| Formula | Symmetry | Functional | Remark | Energy of mixing ΔE_mix (reference states: KLaSSe and KLaSTe, both in space group R3m) [meV per atom] |
|---|---|---|---|---|
| monoclinic K3La3S3TeSe2 | Cm | MS2 | doubtful: it includes the strain energy of another functional's geometry | 4.453 |